r2SCAN+rVV10 predicts that Ag2PbAuBr8 in P2/m, no. 10 has an Au 5d-band center vs. E_F (occupied states) of -4.59 eV, a number of 4p electrons per bromine atom in filled states of 5.4 and a Br 4p-band center vs. E_F (occupied states) of -2.58 eV.
r2SCAN+rVV10 gives UV2Se6 in C2/m, no. 12 a Se 4p-band center vs. E_F (occupied states) of -2.47 eV.
r²SCAN gives YAgAs2 in Pnma, no. 62 an As 4p-band center vs. E_F (occupied states) of -2.94 eV.
r²SCAN predicts that Y6GeS4 in Cmcm, no. 63 has a S 3p-band center vs. E_F (occupied states) of -5.44 eV.
r2SCAN+rVV10 gives RbCuPuTeSe2 in P2_1/m, no. 11 a Se 4p-band center vs. E_F (occupied states) of -2.46 eV.
r²SCAN predicts that Mn4GeS8 in R-3m has a S 3p-band center vs. E_F (occupied states) of -3.71 eV.
r2SCAN+rVV10 gives AgSb6Te10 in R-3m, no. 166 a Te 5s-band center vs. E_F (occupied states) of -11.21 eV, a number of 5p electrons per tellurium atom in filled states of 4.3 and a Te 5p-band center vs. E_F (occupied states) of -2.74 eV.
r2SCAN+rVV10 predicts that Ba3LaS4 in Cmmm has a S 3p-band center vs. E_F (occupied states) of -3.88 eV.
r2SCAN+rVV10 predicts that Y6CTe2 in P2_1/c, no. 14 has a Te 5p-band center vs. E_F (occupied states) of -4.64 eV.
r2SCAN+rVV10 predicts that La6P2Se3S in C2/m has a Se 4p-band center vs. E_F (occupied states) of -4.20 eV, a number of 3p electrons per sulfur atom in filled states of 4.5 and a S 3p-band center vs. E_F (occupied states) of -4.63 eV.
r2SCAN+rVV10 predicts that Nb2PtSe4S2 in C2/m, no. 12 has a S 3p-band center vs. E_F (occupied states) of -3.72 eV.
r2SCAN+rVV10 gives La4GePS2 in P2/m, no. 10 a Ge 4p-band center vs. E_F (occupied states) of -1.23 eV, a number of 3p electrons per phosphorus atom in filled states of 3.8, a P 3p-band center vs. E_F (occupied states) of -2.42 eV, a number of 3p electrons per sulfur atom in filled states of 4.6 and a S 3p-band center vs. E_F (occupied states) of -4.20 eV.
r2SCAN+rVV10 gives Y6Ge2As3Te in C2/m, no. 12 a Te 5p-band center vs. E_F (occupied states) of -3.52 eV.
r²SCAN predicts that Y6CP2Se3 in C2/m, no. 12 has a Se 4p-band center vs. E_F (occupied states) of -4.48 eV.
r²SCAN gives YbCo5P3 in Pnma, no. 62 a P 3p-band center vs. E_F (occupied states) of -5.35 eV.
r2SCAN+rVV10 predicts that Y3TeSe2 in P-3m1, no. 164 has a Se 4p-band center vs. E_F (occupied states) of -5.35 eV.